Simulation summary

We ran r²SCAN on Sr₂AuZn₄Ge₃ (P-4m2) and found that its colour CIELAB (L*) is 75, its colour CIELAB (a*) is 0.00, its colour CIELAB (b*) is -4 and its colour CIELAB (C*) is 4. When Ti3TaN (Pm-3m) is calculated with r²SCAN, the volume is 14.4 Å³ per atom. When Ca₂FeNbO₆ (P2₁/c) is calculated with HSE, the calculated least direct gap is 3.59 eV. We ran r²SCAN on SmPd₂Ga₂ (I4/mmm) and found that its quadrupole coupling size (Ga) is 3.28 MHz and its highest NQR line (Ga) is 1.64 MHz.